First-principles data

| crystal | system | theory | result |
|---|---|---|---|
| paratellurite (tellurium dioxide) | substitutional Ba impurity at the Te site (Ba_Te) | DD-RSH-CAM | nearest-neighbour Ba–O distance, charge state 0 2.51 Å; barium displacement from the lattice site in the 0 charge state 0.67 Å; nearest-neighbour Ba–O distance, charge state -2 2.52 Å; barium displacement from the lattice site in the -2 charge state 0.67 Å |
| ferroelectric lithium tantalate | substitutional Ba impurity at the Li site (Ba_Li) | HSE06 | nearest-neighbour Ba–O distance, charge state +1 2.37 Å; barium displacement from the lattice site in the +1 charge state 0.51 Å |